corundum-type Ti2O3 (R-3c) by PBE => ΔHf -2.91 eV per atom; vs experiment: formation enthalpy -1520.9 kJ/mol (β, 298 K)
Ge2O6Ti (C2) by PBE+U => average electron effective mass 1.19 m₀
chromium molybdenum boride Cr2MoB12 (Immm) by PBEsol => average DOS within approximately ±0.4 eV of the Fermi level 0.130 states/eV per atom, ΔE_mix vs. Immm CrB4 and Immm MoB4 21.13 meV atom⁻¹
Ta2VC3 (Immm), (001) surface, 14.0 Å film by MACE-MPA-0 (machine-learned potential) => surface energy γ 2.72 J/m²